Calculated properties

PBEsol run on Zr₆CN₅ (#123) finished: calculated Eg = 0.00 eV
HSE06 run on SrO (#194) finished: calculated Eg = 4.53 eV [experiment: SrO (Fm-3m): band gap = 6.0 eV]
HSE06 run on BaTiRuAs₂ (#119) finished: calculated Eg = 0.00 eV
HSE06 run on Hf₃C₂O (#164) finished: calculated Eg = 0.00 eV
optB86b-vdW run on SiWO₅ (#38) finished: calculated Eg = 0.00 eV
HSE06 run on MgBeC₄ (#65) finished: calculated Eg = 3.29 eV
HSE12s run on ZrTi2Se6 (P-3m1), -1.2% uniaxial strain along [1-100] (remark: doubtful) finished: calculated Eg = 0.22 eV
HSE06 run on Ge₅C (#119) finished: calculated Eg = 0.00 eV